DFT results

Ca3ZnCd3 in #44 by PET-MAD-S 1.6 (machine-learned potential) → transverse sound velocity vt of the polycrystalline aggregate 1.941 km/s, elastic-constant Debye temperature TD 215.0 K